NiAl(OH)6 in P1 | r2SCAN+U+rVV10 | enthalpy of formation -1.5 eV per atom
LaCa₃SbTe₃ in P4/nmm, No. 129 | r²SCAN | enthalpy of formation -1.8 eV per atom
Nb₂MgN₄ in P4₁2₁2, No. 92 | r²SCAN | enthalpy of formation -1.1 eV per atom
Sr2Cr2N5 in C2/c | r²SCAN | enthalpy of formation -0.9 eV per atom
Zn4N2IBr in P21 | GGA-PBE | enthalpy of formation -0.3 eV per atom
BeSrN₃ in P4/mbm, No. 127 | GGA-PBE | enthalpy of formation -0.6 eV per atom
CuHf₄Si₄ in C2/m, No. 12 | r²SCAN | enthalpy of formation -0.8 eV per atom
Cu₂Ti₄P₃ in Amm2, No. 38 | r²SCAN | enthalpy of formation -0.9 eV per atom
SnRu2O2Cl4 in C2/m | r²SCAN | enthalpy of formation -0.8 eV per atom
AuLaO₃ in Pbcm, No. 57 | GGA-PBE | enthalpy of formation -1.9 eV per atom
BaCsSb in P4/nmm, No. 129 | r²SCAN | enthalpy of formation -1.0 eV per atom
stannite-type CdCu₂GeTe₄ | r2SCAN+rVV10 | enthalpy of formation -0.2 eV per atom